Calculated properties

When an In atom (with a share of the trapped electrons; neighbours O at 2.09, 2.18, 2.19 and 2.43 Å; nearest metal Zn at 2.64 Å; 1.78 Å from the defect) at an O vacancy with one H 3.6 Å away (charge -1; as H on metal; the missing O was bonded to 2 In, 1 Ga and 1 Zn; the metals nearest to the vacant site are Zn at 1.8 Å, In at 1.8 Å, Zn at 2.5 Å, In at 2.7 Å and In at 3.5 Å) in amorphous oxide with a metal composition of In:Ga:Zn = 4:1:1 is calculated with HSE06 ΔSCF on r2SCAN geometries (remark: not checked against measurements; a learned potential made the glass; it may ionize in a larger cell; metals trap two of the electrons, and in HSE06 such forms are almost never as stable as charge +1; without the cell's charged background, about 0.2 eV higher per unit of positive charge), the core-level In 3d binding-energy shift (relative to its element's mean in the defect-free film) is -0.60 eV. When ZrO₂:(Ge,Sn) in the polar Pca2₁ phase, on 6.25% and 6.25% of cation sites respectively (zero stress, single Zr₂₈Ge₂Sn₂O₆₄ SQS, single domain, axis 1 ∥ long axis, axis 3 ∥ P (fluorite reference)) is calculated with r2SCAN+rVV10 (remark: not checked against measurements), the elastic constant C11 is 241 GPa, the elastic constant C22 is 362 GPa, the elastic constant C33 is 367 GPa, the elastic constant C23 is 124 GPa, the elastic constant C13 is 65 GPa and the elastic constant C12 is 94 GPa. When O3 adsorbed on Ru(0001) precovered with 2.9 CH2CHCH2 per nm² (1.02 nm² cell) is calculated with optB88-vdW//rev-vdW-DF2 (remark: the same calculation in rev-vdW-DF2 missed its lab check on clean surfaces; a stray imaginary mode, so a lower structure may lie near; an adsorbed state may be short-lived; it may split as it lands), the adsorption energy (negative if bound) is -3.78 eV. When an O atom (bonded to 1 In, 1 Ga and 1 Zn; 3.76 Å from the defect) at interstitial H (charge +1; as a hydroxyl; nearest metals Ga at 2.3 Å, In at 2.8 Å, Ga at 3.0 Å, Zn at 3.1 Å and Ga at 3.2 Å) in amorphous oxide with a metal composition of In:Ga:Zn = 1:4:1 is calculated with HSE06 on r2SCAN geometries (remark: such values missed their lab check; a learned potential made the glass; includes a lasting rearrangement of the glass), the quadrupole coupling C_Q of ¹⁷O is 5.51 MHz. We ran r2SCAN + T-matrix and Boltzmann transport on an Al-for-Zn substitution in ZnTe (zinc telluride) (q = +1, defect density 1×10²⁰ cm⁻³, without phonon-carrier scattering) (remark: this method missed its lab check on dopants that give free carriers; the defect's scattering is probably a little low) and found that its lattice thermal conductivity at 300 K (free paths limited by boundaries to 20 nm) is 2.80 W/(m K), its lattice thermal conductivity at 300 K (free paths limited by boundaries to 100 nm) is 5.92 W/(m K) and its lattice thermal conductivity at 300 K (free paths limited by boundaries to 1000 nm) is 11.6 W/(m K). We ran TASK on r2SCAN+rVV10 geometries on heavily Si-doped γ-InSe (R3m), [Si] = 3.4×10²⁰ cm⁻³ (2% of In sites) (no SOC, bulk layered, periodic neutral dopants at the undoped r2SCAN+rVV10 lattice constants, 3m site beside 3 Se and 1 In, lower half of the layer in z) (remark: the same calculation in HSE06 missed its lab check; another form is close in energy, and other methods may prefer it; the sampled k-points may miss some valleys) and found that its rise of the absorption edge (undoped host with as many electrons in jellium) is 0.739 eV, its optical effective mass (undoped host with as many electrons in jellium) is 0.361 m_e and its unscreened plasma energy (undoped host with as many electrons in jellium) is 1.14 eV. We ran LC-ωPBE-D3(BJ)/SMD//B3LYP-D4 with no outer waters and a literature proton hydration energy on the dissociation of [Fe(C₅H₇O₂)(H₂O)₄]⁺ into [Fe(C₅H₇O₂)(OH)(H₂O)₂], H₂O and H⁺ in water (ligand, in any protonation state: acetylacetonate) (remark: the same calculation in ωB97M-V/SMD missed its lab check; the method's mean absolute error on like measurements is 4.1 log units) and found that its pKa at 25 °C is 11.5. When the etch step *Ti + *OH + HCl(g) → *Ti-Cl + H2O(g) (HCl turning OH into H2O; once the site has reacted with 1 HCl) on bare anatase TiO₂ (001) slab (cell area 1.28 nm²) is calculated with ωB97M-V//r2SCAN+rVV10 (remark: not checked against measurements; a higher saddle may lie on the way; a lower path may exist; a spin crossing wasn't calculated; the path doesn't form the gaseous product; the saddle covers only a later part of the step; the surface is metastable, as it has a lower form), the activation barrier (from the adsorbed state) is 0.02 eV and the transition-state energy (relative to the separated reactants) is -0.21 eV. When Cl trapped at a vacancy of Al in TiAl (space group P4/mmm) (Cl next to 4 Ti and 4 Al, including the vacancy's formation, Cl taken from HCl with release of H2, removed Al referred to the pure element) is calculated with PBEsol on rescaled r2SCAN geometries (remark: not checked against measurements; run without spin, though r2SCAN would give the crystal moments), the solution energy (without zero-point energy) is 2.13 eV and the solution energy (with zero-point energy from r2SCAN) is 2.13 eV. When the band of the antisymmetric N-H stretch of weakly hydrogen-bonded NH2 bonded to Hf and Si (one mode per cell) at the reacting site after the step N-H* + HfCl4 → N-HfCl3* + HCl on a-Si₃N₄ surface model with NH₂ and NH terminations (areal densities of 4.3 and 4.3 nm⁻², respectively) (simulation cell of 1.2 nm²) is calculated with DFT-PBEsol (remark: not checked against measurements; one small patch, and a learned potential made the glass; the product may have lower forms), the infrared intensity (per cell, field normal to the surface) is 7.3 km/mol. We ran PBEsol on rescaled r2SCAN geometries on He in an interstitial position in IrSi (iridium monosilicide) (space group Pnma) (in equilibrium with helium at 1 bar, assuming no compound precipitates) (remark: not checked against measurements) and found that its log10 of the solubility in He atoms per host atom (100 °C) is -51.4, its log10 of the solubility in He atoms per host atom (400 °C) is -31.6 and its log10 of the solubility in He atoms per host atom (800 °C) is -22.4. When MoCl₅ on θ-TaN(0001), clean Ta-terminated slab (coverage 1.12 per nm², reacted: split into MoCl2 (on Ta) and 3 × Cl (on Ta), 3 Mo-Cl bonds opened) is calculated with r2SCAN+rVV10 in VASP (remark: this method missed its lab check; may be in another magnetic state; the surface is metastable, as it has a lower form), the reactive adsorption energy from the gas (negative if exothermic) is -10.71 eV.